DFT results

r2SCAN predicts that MgOsSi in I4mm has a volume of 14.5 Å³/atom.

r2SCAN predicts that orthorhombic SrCaSi in Pnma, #62 has a magnetic moment of 0.00 μB/atom.

r2SCAN predicts that cubic MnCr4GeSe8 in F-43m, #216 has a magnetic moment of 1.21 μB/atom.

PBE gives Li2Gd in Fd-3m a density of 3.91 g/cm³, an energy above competing phases of 89 meV/atom, a cohesive energy of 2.21 eV/atom and a states at Fermi level of 1.19 per eV per atom.

r2SCAN predicts that rhombohedral NaSrCuC4 in R3m, #160 has a density of 2.60 g/cm³, an energy above competing phases of 272 meV/atom and a cohesive energy of 5.12 eV/atom.

Experimentally, VO(OH) (montroseite, Pnma) has a density of 4 g/cm³. r2SCAN+rVV10 predicts that orthorhombic VO(OH) in Pna2_1, #33 has a density of 4.30 g/cm³, an energy above competing phases of 8 meV/atom, a cohesive energy of 5.35 eV/atom and a states at Fermi level of 0.03 per eV per atom.

r2SCAN+U predicts that rhombohedral KCoCl3 in R-3c, #167 has a largest atomic moment of 2.65 μB, a magnetisation of 0.00 T and a lead of parallel spins over the best other order of -68 meV per magnetic atom.

r2SCAN+rVV10 gives rhombohedral Sr2SbI in R3m, #160 a density of 4.38 g/cm³, an energy above competing phases of 70 meV/atom and a cohesive energy of 3.55 eV/atom.

r2SCAN gives hexagonal TiPdAl in P6_3/mmc, #194 a formation energy of -0.69 eV/atom.

r2SCAN predicts that trigonal Co2AlGe2 in P-3m1, #164 has a volume of 13.2 Å³/atom.

r2SCAN predicts that CsNaCrO4 in P3 has a calculated least direct gap of 3.31 eV.

r2SCAN predicts that Mn2NiCuAs2 in Pmn21 has a magnetic moment of 0.00 μB/atom.

GW (G₀W₀@r2SCAN) gives cubic Lu2MgSe4 in Fd-3m, #227 (start: r²SCAN) a calculated band gap of 3.05 eV.

PBE gives monoclinic CaHfSiO5 in C2/c, #15 a magnetic moment of 0.00 μB/atom.

r2SCAN gives monoclinic Dy3Te2S3 in C2/m, #12 a density of 6.12 g/cm³.

r2SCAN predicts that tetragonal KZr2Ge2Te2 in I4/mmm, #139 has a density of 5.95 g/cm³, an energy above competing phases of 28 meV/atom, a cohesive energy of 4.45 eV/atom and a states at Fermi level of 0.32 per eV per atom.

PBE predicts that hexagonal Sc2WB6 in P6_3/mmc, #194 has a density of 6.72 g/cm³, an energy above competing phases of 9 meV/atom, a cohesive energy of 6.82 eV/atom and a states at Fermi level of 0.12 per eV per atom.

r2SCAN+U gives Cr5O12 in R32 a density of 2.98 g/cm³ and an energy above competing phases of 59 meV/atom.

r2SCAN+rVV10 gives monoclinic MnSnO3(OH) in Cc, #9 a density of 5.78 g/cm³.

HSE06 predicts that double perovskite Sr2InTaO6 has a magnetic moment of 0.00 μB/atom.

r2SCAN+U gives rhombohedral MnPdF6 in R-3, #148 a density of 4.55 g/cm³ and an energy above competing phases of -12 meV/atom.

PBE predicts that eitelite Na2Mg(CO3)2 has a formation energy of -1.88 eV/atom.

r2SCAN+U predicts that monoclinic AlCrO2(OH)2 in Pm, #6 has a density of 4.05 g/cm³ and an energy above competing phases of 19 meV/atom.

r2SCAN+U gives monoclinic Ni2Mn3O6 in C2, #5 a density of 5.40 g/cm³ and an energy above competing phases of 51 meV/atom.